First-principles data

NaCl-type CuBr by r²SCAN -> calculated electronic band gap 0.60 eV; vs measured: CuBr (F-43m): band gap 3.0 eV
zinc-blende HfC in F-43m by GGA-PBE -> calculated electronic band gap 0.30 eV
HfSi₂O₆ in C222, No. 21 by HSE06@PBE -> calculated electronic band gap 6.70 eV
titanium oxide (TiO₂) in Pca2₁, No. 29, constrained to the HfO₂ lattice by GGA-PBE -> calculated electronic band gap 2.09 eV; vs measured: unstrained TiO2 (phase not stated): band gap 3.03 eV (300 K)
Mn3Ni6InGa2 in P-3m1, -2.4% biaxial strain in the (0001) plane by GGA-PBE -> calculated electronic band gap 0.00 eV
ordered InP₀.₂₅As₀.₇₅ in Pmm2, No. 25, (001)-plane biaxial strain: +2.4%, cell clamped out of plane by r²SCAN+D3(BJ) (remark: doubtful: so small a gap may close between the k-points) -> calculated electronic band gap 0.02 eV
Cd2SSe in R3m, +1.5% biaxial strain in the (0001) plane by r²SCAN -> calculated electronic band gap 1.13 eV
Cd₃HgSe₂Te₂ in Pmm2, No. 25, -1% isotropic strain within the (001) plane by GGA-PBE -> calculated electronic band gap 0.00 eV